First-principles data

oxygen vacancy near the a-HfO₂/a-SiO₂ interface, site with 1 Hf and 1 Si neighbors in amorphous HfO₂, 0.3 Å away from interface 1 | HSE06 hybrid DFT (remark: one site in one model; a metastable level; a lower structure may be missing; this method missed its lab check) | transition level above valence band of amorphous HfO2 (+2/+1): 3.99 eV | transition level below conduction band of amorphous HfO2 (+2/+1): 1.56 eV | transition level above valence band of amorphous SiO2 (+2/+1): 4.83 eV | transition level below conduction band of amorphous SiO2 (+2/+1): 2.65 eV